Simulation summary

| formula | space group | system | method | remark | result |
|---|---|---|---|---|---|
| NiAl | Pm-3m | random substitution of aluminum by germanium, c = 11.8/100 per lattice site, or 24% relative to Al sites only, static ions, directional average | r²SCAN + Kubo-Greenwood on PBEsol geometries | - | residual resistivity 6.5 μΩ cm; residual resistivity per defect concentration 0.55 μΩ cm per % of sites |
| β-Si3N4(0001) with 6.0 F and 6.0 NH per nm² | - | etch step (*N)2SiF2 + COF2(g) → (*N)SiF3 + *N(COF) (COF2 breaking the Si-N back bond; once the site has reacted with 1 HF; the site also has a dative bond to *NH2), 1.50 nm² cell | rev-vdW-DF2//r²SCAN+rVV10 | not checked against measurements | adsorption energy before reaction (negative if bound) -0.22 eV; reaction energy (from the separated reactants to the product) 0.35 eV |
| amorphous multicomponent oxide with In, Ga and Zn cations in a mole ratio of 1:2:1 | - | O atom (bonded to 3 Ga and 1 Zn at 1.85 to 2.14 Å), non-defective cell, melt-quench realization 7 | r²SCAN with semicore states | such values missed their lab check; a learned potential made the glass | quadrupole coupling C_Q of ¹⁷O -2.35 MHz |
| tetragonal P42/nmc HfO2 with La substituting 6.25% of the cation sites and charge-compensating vacancies on 1.56% of the O sites | - | lattice-matched to the polar phase's (111) plane under +3% biaxial strain, own minimum-energy orientation, cation disorder from a single Hf30La2O63 SQS | r²SCAN+rVV10 | the tetragonal cell is distorted, and is tetragonal only on average | density 9.963 g/cm³; effective polar phonon frequency 226 cm-1 |
| a-SiCN:H (21 at.% H, Si46N32C26H28) | - | reaction Si-N + H2 → Si-H + H-N of one molecule with one Si-N bond, for a single 1.87 Å bond selected for its low transition-state energy, attacked Si coordinated by 3 N and 1 C, leaving N by 3 Si at 108° and 133° to that bond | PBE0-D3(BJ) on r²SCAN+rVV10 geometries | not checked against measurements; the glass is a bond-switching model; this glass's gap and easiest reactions may be those of defects | energy of the molecule beside the bond before it reacts (relative to the free gas and the empty glass) 0.80 eV |
| wurtzite AlN | P6_3mc | germanium substitutional on aluminum neighboring a boron substitutional on aluminum, charge 0, spin 1/2, about C1 symmetry, nucleus: Al with 4 N at 1.85 to 1.90 Å, 3.24 Å from the atom with the most spin | HSE06 | this charge is never the stable one; the isotropic part lacks core polarization | isotropic ²⁷Al hyperfine coupling a 38.0 MHz; axial ²⁷Al hyperfine coupling b (A∥ = a + 2b) 2.78 MHz |
| NbN | Fm-3m | uniaxial tension along [100] superimposed on a constant hydrostatic tensile stress of 2 GPa, other stress components relaxed, stress and strain relative to the hydrostatic state | PBEsol | in r2SCAN the structure is unstable, or nearly so, even before it's strained | true tensile stress (at 1% tensile strain) 6.24 GPa; true tensile stress (at 2.5% tensile strain) 13.7 GPa; true tensile stress (at 5% tensile strain) 22.4 GPa; true tensile stress (at 7.5% tensile strain) 27.2 GPa; true tensile stress (at 10% tensile strain) 29.8 GPa; true tensile stress (at 12.5% tensile strain) 30.4 GPa |
| hydroxylated m-HfO2(-111) with terminal and bridging OH coverages of 2.3 and 2.3 nm⁻² | - | O atom (in Br2HHfO; bonded to H and Hf, and to Hf of the surface) of the adsorbed product of the step O-HfBr3* + H2O → O-HfBr2(OH)* + HBr (earlier: HfBr4 binds at O-H and loses Br as HBr), coverage 0.76 × 10¹⁴ cm⁻² | HSE06 ΔSCF on r²SCAN+rVV10 geometries | its lab check passed, but had no case like this; the product may have lower forms | core-level O 1s binding energy (from the vacuum level of the adsorbate-free surface, calibrated to one measured line) 536.76 eV; core-level O 1s binding-energy shift (relative to the substrate's own line) 1.56 eV |
| bilayer of α-In2Se3-type In2Te3 (fourfold side down) on α-In2Se3-type In2Te3 (fourfold side up) in AcBbA AbBcA stacking | - | registry given bottom first, anions in caps | HSE06-D3(BJ) on r²SCAN+rVV10 geometries | not checked against measurements; a layer's own planes slip at some shifts, so it may keep its form only by symmetry; sensitive to the layer spacing, which this method didn't relax | energy relative to AcBbA BcCaB stacking 183.51 meV per unit cell |
| cubic diamond (C) | - | substitutional oxygen neighboring substitutional aluminum, charge 0, Cs symmetry, atom: the defect's O, with 2 C and 1 Al as neighbours | r2SCAN | - | single-atom (Einstein) wavenumber (stiffest axis, with all other atoms held) 895 cm-1; single-atom (Einstein) wavenumber (middle axis, with all other atoms held) 710 cm-1; single-atom (Einstein) wavenumber (softest axis, with all other atoms held) 582 cm-1 |
| hydroxylated (-111) face of monoclinic-phase ZrO2 bearing 4.5 bridging OH groups per square nanometer | - | surface O atom (bonded to 3 Zr, and to Hf of the adsorbate; 0.7 Å below the adsorbate-free surface's top heavy atom) beside intact adsorbed HfCp2Cl2, coverage 0.75 × 10¹⁴ cm⁻² | HSE06 ΔSCF on r²SCAN+rVV10 geometries | its lab check passed, but had no case like this; partly dissociated, with a bond stretched by over 18%; at best metastable, as a reacted form is lower; a bond of the surface opens | core-level O 1s binding energy (from the vacuum level of the adsorbate-free surface, calibrated to one measured line) 534.58 eV; core-level O 1s binding-energy shift (relative to the substrate's own line) -0.05 eV |
| H-terminated Ge(111) (one H per surface Ge atom) | - | etch step (*Ge)GeH3 + *Ge-H → *Ge + *Ge + GeH4(g) (GeH4 leaving, with a neighbour's H; once the site has reacted with 2 H2), supercell cross-section 1.25 nm² | HSE06-D3(BJ)//r²SCAN+rVV10 | r2SCAN+rVV10 missed its lab check on barriers; may include the relief of strain in an etched pit | reverse barrier (from the adsorbed products) 0.41 eV |